Simulation summary

## elemental ruthenium (P6_3/mmc, hexagonal), B-O pair (interstitial B and interstitial O), 96-atom host supercell
RPBE on rescaled r2SCAN geometries results
remark: not checked against measurements; may not be converged with the cell's size
E_bind for the most energetically favourable geometry found (positive if bound): 0.051 eV